α-Al2O3 (R-3c, no. 167), carbon–magnesium defect pair (C(Al)–Mg(Al)), q = 0, point group C1 / PBEsol at r²SCAN's lattice / mean distance from C to 3 O neighbours (for the defect's C): 1.300 Å